Simulation summary

splitting of surface-bound CH$_{3}$CH$_{2}$OH into surface-bound CH$_{3}$CHOH and H on the ruthenium (0001) surface already carrying 1.9 ethylcyclopentadienyl ligands per square nanometer, 1.59 nm² surface supercell / optB88-vdW//rev-vdW-DF2 (remark: the same calculation in rev-vdW-DF2 missed its lab check on clean surfaces' barriers; it binds differently on the clean surface; the clean surface's cell may differ in width) / energy of the transition state less that on the clean surface, both relative to the gas: 0.45 eV
α-cristobalite SiO$_{2}$(101) terminated by 4.9 non-geminal single silanol groups per nm², reaction O-TaCl4* + Si2H6 → O-TaHCl3* + SiH2(SiH3)Cl (ligand swap with a co-reactant; following O-H* + TaCl5 → O-TaCl4* + HCl; the grafted Ta is bonded to one O and one OH of the surface), surface cell area 1.63 nm² / transition-state theory on rev-vdW-DF2//r2SCAN+rVV10 (remark: not checked against measurements) / log10 of the rate constant of crossing the barrier in s⁻¹ (from the adsorbed state, 300 °C): 2.7 / log10 of the rate constant of crossing the barrier in s⁻¹ (from the adsorbed state, 400 °C): 4.0
hydrogen interstitial in low-density a-InGaZnO$_{4}$ with a density of 5.53 g cm⁻³, sample #8, 168 atoms / r2SCAN + transition-state theory (remark: a learned potential made the glass; the activation energy is too high, to judge by measurements) / activation energy of the defect's diffusivity (charge +1, 100 to 400 °C): 1.32 eV / log10 of the diffusivity's Arrhenius prefactor in cm²/s (charge +1, 100 to 400 °C): -1.1
clean NiAl(110) surface, Cl atom (bonded to Mo) of intact adsorbed MoOCl4, coverage 1.08 × 10¹⁴ cm⁻² / r2SCAN ΔSCF on r2SCAN+rVV10 geometries (remark: not checked against measurements; may be in another magnetic state; at best metastable, as a reacted form is lower) / initial-state part of the Cl 2p3/2 shift (relative to Cl bonded to Mo in gaseous MoOCl4, after adding the adsorbate-free surface's work function): -1.27 eV
LaF$_{3}$ (0001) surface, ligand transfer F* + SiCl2(CH3)2 → Cl* + SiFCl(CH3)2, which hands Cl to a top La atom (originally bonded to 9 F), surface unit cell of 1.33 nm² / RPBE//r2SCAN+rVV10 (remark: r2SCAN+rVV10 missed its lab check on barriers; other bonds change too) / activation barrier (from the adsorbed state): 0.89 eV / transition-state energy (relative to the separated reactants): 1.16 eV / reverse barrier (from the adsorbed products): 1.30 eV / overall barrier (largest rise from any state to a later one, desorption included): 1.16 eV
gas-phase reaction SbH2(NEtMe) → SbH + HNEtMe / PBE0-D3(BJ) (remark: not checked against measurements; the products need a change of spin) / activation enthalpy at 298 K (one step): 155.9 kJ/mol / activation entropy at 298 K and 1 bar (one step): -2 J/(mol K)
reaction ZnBrI(g) + e⁻ → ZnI⁺(g) + Br⁻(g) + e⁻ / PBE0-D3(BJ)//ωB97X-D3(BJ) (remark: not checked against measurements) / thermochemical threshold energy at 0 K: 8.83 eV
a-Si$_{3}$N$_{4}$ with 4.3 NH$_{2}$/nm² and 4.3 NH/nm², reaction HCOOH → O2CH* + H* (by O-H scission, opening one of the surface's Si-N bonds), 1.16 nm² supercell, gas pressure 10 Pa / transition-state theory on HSE06-D3(BJ)//r2SCAN+rVV10 (remark: r2SCAN+rVV10 missed its lab check on sticking probabilities; its edge-sharing tetrahedra may be unusually reactive; one patch of a glass that a learned potential made; the saddle may be that of another motion; the slab has a lower form; with estimated vibrations) / log10 of the rate constant of the reaction from the adsorbed state in s⁻¹ (250 °C): 8.9